At the transition-state theory on rev-vdW-DF2//r2SCAN+rVV10 level, the reaction O-H* + BBr3 → O-BBr2* + HBr (first ligand exchange) on α-cristobalite SiO2(101) with 4.9 single silanols per nm² (1.63 nm² cell) (remark: r2SCAN+rVV10 missed its lab check on barriers) shows a log10 of the rate constant in s⁻¹ from the adsorbed state at 400 °C of 10.8.